Calculated properties

[r2SCAN meta-GGA] TiSn2S5Se (space group P3m1) (remark: doubtful): conduction-band effective mass = 1.10 mₑ
[HSE06@PBE] MoSnSi (space group P3212), -3% biaxial strain parallel to (0001), zero out-of-plane strain: computed E_gap = 0.61 eV